Computed values

| Formula | Space group | System | lab value | Functional | Result |
|---|---|---|---|---|---|
| Cu1 S1 | C2/m | - | Cu1 S1 (hexagonal, P63/mmc): formation enthalpy = -53 kJ/mol, or -0.275 eV/atom | RPA@r²SCAN | E_f -0.25 eV per atom |
| SrSnO3 | Imma | +2.4% uniaxial strain along [010] | - | PBEsol+D3(BJ) | effective mass of electrons 0.35 m_e |